Compound, Symmetry, Case, Theory, Remark, Result, experiment
PtNiGeSi, Pmn21, "(100) surface, 7.0 Å film", DFT-PBEsol, -, surface energy σ 1.6 J/m2, -
ordered RhSi₀.₅Ge₀.₅(0 1 0), Pmc2₁, 12.9 Å thin film, DFT-PBEsol, -, average distance from each atom to its closest neighbor 2.369 angstrom; z_max − z_min of the slab's atomic positions 11.78 angstrom; shortest interatomic distance d_min 2.268 angstrom, -
OsSe2, Pa-3, "(001) surface, 8.9 Å film", DFT-r2SCAN, doubtful: it includes the strain energy of another functional's geometry, surface energy σ 1.3 J/m2, -
MgHgSe2, P3m1, -, DFT (LDA), -, length of lattice vector a 4.243 angstrom; lattice parameter c 6.837 angstrom; mass density 5.965 g/cm3; average distance from each atom to its closest neighbor 2.572 angstrom; shortest interatomic distance d_min 2.553 angstrom, -
ZrNiSi2, Pmn21, "(100) surface, 5.8 Å film", DFT (LDA), doubtful: it includes the strain energy of another functional's geometry, surface energy σ 1.9 J/m2, -
Fe3Co, Cmmm, "(010) surface, 6.0 Å film", DFT-PBE, -, net magnetic moment μ 2.4 μ_B/atom, -
TaNb₂Al₉ intermetallic, Immm, -, DFT-PBEsol, -, N(E) within ~0.4 eV of E_F 0.179 states/eV per atom, -
RuCuAl4, P4/nmm, -, DFT-PBE, -, bulk modulus B 106 GPa, -
MoMn, Cmmm, "(010) surface, 8.5 Å film", DFT-PBEsol, -, N(E) within ~0.2 eV of E_F 1.146 states/eV per atom; spin polarisation near the Fermi level 23.87 %; largest local spin magnetic moment μ_spin 2.148 μ_B, -
InAlSc₄YN₇, Cm, -, DFT-PBE, -, CBM effective mass 0.37 m_0, -
GeBi2S2Te2, -, sheet, DFT-PBE, doubtful, CBM depth below vacuum 5.1 eV, -
dhcp cobalt(0001), -, 14.1 Å thin film, PET-OMat-S (machine-learned potential), -, surface energy σ 2.1 J/m2, "Co (Fm-3m): mean surface energy = 2.282 J/m² (high temperature, near melting point)"
wurtzite aluminum nitride(101̄0), -, 13.5 Å thin film, DFT-r2SCAN, -, calculated energy band gap 3.2 eV, bulk AlN (P63mc): band gap = 6.0 eV (direct)
AlBaSiH(112̄0), P3m1, 10.8 Å thin film, DFT-r2SCAN, -, calculated lowest direct band-gap energy E_dir 0.959 eV, -
palladium nickel silicide (PdNiSi₂), P2₁/m, "(1 1 0) surface, 8.6 Å thin film", DFT-PBEsol, -, E_vac − E_F 4.7 eV, -
Sn₂KSiP₃, Pmc2₁, -, DFT-PBE, -, mass density 3.449 g/cm3; average distance from each atom to its closest neighbor 2.580 angstrom; length of lattice vector a 3.848 angstrom; b 19.77 angstrom; lattice parameter c 10.06 angstrom; avg. distance from Sn to its 3 NNs 2.604 angstrom, -